Computed values

Within PBEsol (partly with r²SCAN force constants) + T-matrix and Boltzmann transport, the point defect Ca_C in 4H-SiC (Ca_C(h) in 4H, charge state +3, 1 unpaired e⁻, off-center relaxation, phonon scattering by free carriers omitted, N = 1×10^20 cm^-3, orientationally averaged) (remark: the same calculation in r2SCAN missed its lab check on dopants that give free carriers; the defect's scattering is probably a little low; leaves out scattering by the defect's spin or reorientation; may not be converged in the phonon mesh; rough, as its electronic state depends on the k-points) is found to have a κ_L (300 K, defect IFC perturbation only) of 138 W/m-K.